DFT results

| crystal | space group | theory | remark | heat of formation [eV atom⁻¹] |
|---|---|---|---|---|
| Sr4NaB3N6 | #229 | PET-OMAD-S (machine-learned potential) | - | -1.14 |
| Bi2SeS3 | #8 | rMS-RPBEl | doubtful: it includes the strain energy of another functional's geometry | -0.13 |
| TaW4Mo | P-3m1 | HSE06 hybrid DFT | doubtful: it includes the strain energy of another functional's geometry | -0.08 |
| NbVO4 | #88 | WC | doubtful: it includes the strain energy of another functional's geometry | -2.54 |
| Hf2Mo3Si4 | P21/c | PET-OMAD-S (machine-learned potential) | - | -0.72 |
| LaPdGa2Si | Imm2 | HSE06 hybrid DFT | doubtful: it includes the strain energy of another functional's geometry | -0.85 |
| Al3Cu2NiZr3 | #189 | SevenNet-l3i5 (machine-learned potential) | - | -0.52 |
| PdTiSi | #62 | r²SCAN+D3(BJ) | doubtful: it includes the strain energy of another functional's geometry | -0.91 |